crystal	system	theory	interatomic Cl-Hf distance in the activated complex (bond made by the reaction) [Å]	interatomic Si-F distance in the activated complex (bond made by the reaction) [Å]	Si-Cl separation at the saddle point (bond broken in the reaction) [Å]	F-Hf separation at the saddle point (bond broken in the reaction) [Å]	lower bound on the imaginary frequency of the transition state [cm⁻¹]
HfF4(100) + 1 HfF4 unit	ligand transfer F* + SiHCl(CH3)2 → Cl* + SiHF(CH3)2, which hands Cl to the added Hf atom (originally bonded to 6 F), surface area of 1.52 nm² per cell	r²SCAN+rVV10	2.50	1.96	2.46	2.05	180